Computed values

* Sn<sub>4</sub>Zn<sub>4</sub>Te<sub>3</sub>Se<sub>5</sub> (Cmm2), Cmm2 order with 25% unlike pairs: r²SCAN+rVV10 DOS near E<sub>F</sub> (about ±0.4 eV) 0.101 states/eV per atom
* Nb<sub>3</sub>MoSe<sub>2</sub>Te<sub>6</sub> (P3m1), -1.5% uniaxial strain along [1-100], other dimensions held: r²SCAN+rVV10 DOS near E<sub>F</sub> (about ±0.4 eV) 0.647 states/eV per atom, strain energy 2.353 meV/atom, longitudinal stress in uniaxial tension (+) or compression (−) -1.758 GPa
* Ba3ZnSe4 (R-3c): MS-B86bl computed direct gap E<sub>g</sub>,dir 2.263 eV
* Zn2SSe (Cm), +0.5% uniaxial strain along [100]: DFT (LDA) hole effective mass (harmonic mean over directions) 0.358 m₀
* TiCo (Pm-3m): DFT-PBEsol (remark: not the ground state) magnetization M 0.37 μ_B/atom
* In2S2Se (R-3m), on the lattice of Sb2S2Se: r²SCAN+D3(BJ) compression modulus 21 GPa
* Al5Ga3N8 (C222), +0.75% uniaxial strain along [100]: TASK electron effective mass 0.37 m₀
* Ti<sub>3</sub>VMo<sub>4</sub>Pd<sub>4</sub> (P-1): DFT-PBEsol DOS near E<sub>F</sub> (about ±0.4 eV) 0.669 states/eV per atom, G<sub>Hill</sub> 85.58 GPa, modulus of elasticity (Hill average) 225.7 GPa, maximum zone-centre vibrational frequency of the computational cell 307.5 cm⁻¹, energy relative to the I4mm ordering -1.862 meV/atom, Poisson's ratio (Voigt–Reuss–Hill average) 0.319